Calculated properties

crystal & symmetry & case & functional & remark & result \\
\hline
VOCl & Pmmn & +0.75% biaxial strain in the (001) plane & r2SCAN+D3(BJ) & without LO-TO splitting & top zone-centre optical mode 569 1/cm \\
VCoSi & F-43m & -3% biaxial strain in the (001) plane & PBEsol & - & density ρ 6.155 g cm⁻³; nearest-neighbor distance averaged over all atoms 2.297 Å; shortest Si–X distance (X in the first shell) 2.297 Å; distance from Si to its farthest first-shell neighbor 2.297 Å; relative change in the (001) interplanar spacing 2.660 % \\